Calculated properties

| compound | symmetry | theory | interband imaginary permittivity ε″ at 0.5 eV | interband imaginary permittivity ε″ at 0.75 eV | interband imaginary permittivity ε″ at 1 eV | interband imaginary permittivity ε″ at 1.25 eV | interband imaginary permittivity ε″ at 1.5 eV | interband imaginary permittivity ε″ at 2 eV |
|---|---|---|---|---|---|---|---|---|
| Ba2AuIn | P4/mmm | r²SCAN | 59 | 36 | 24 | 20 | 15 | 11 |